First-principles data

formula & symmetry & theory & result \\
\hline
ordered Cd0.2Zn0.8Se0.2Te0.8 & Cm, no. 8 & Stillinger-Weber (force field) & wavenumber of the lowest-lying optical phonon at the Brillouin zone centre (negative if imaginary) 34.49 cm-1 \\
Lu3O & P6_3/mcm, no. 193 & DFT (r2SCAN) & elastic tensor component C33 154.5 GPa; elastic tensor component C44 53.76 GPa; Poisson's ratio (Voigt–Reuss–Hill average) 0.242; longitudinal acoustic velocity (polycrystalline average) 3.660 km/s; polycrystalline transverse sound velocity 2.136 km/s; ΘD (elastic) 253.8 K \\